DFT results

We ran PBEsol on HSE06 geometries on Cr on C's site in C [Fd-3m] (charge 0, spin 1, about Td symmetry, nucleus: Cr with 12 C at 1.78 to 2.57 Å, part of the defect and with the most spin) (remark: transition-metal guests' couplings missed their lab check; the orbital term is left out, and may be large) and found that its isotropic ⁵³Cr hyperfine coupling constant is 9.66 MHz and its b(⁵³Cr) (hyperfine convention A∥ = a_iso + 2b) is 0.00 MHz.